Computed values

We ran PBEsol on ZnPbPSb in I212121 (remark: doubtful) and found that its electronic DOS in a window of about ±0.2 eV centered on the Fermi energy is 0.128 states/eV per atom.
When SrSbP in P4/nmm (+1.6% biaxial strain in the (001) plane) is calculated with PBE+D3 (remark: doubtful: the k-mesh, or the interpolation on it, may be too coarse), the electronic DOS in a window of about ±0.2 eV centered on the Fermi energy is 0.108 states/eV per atom.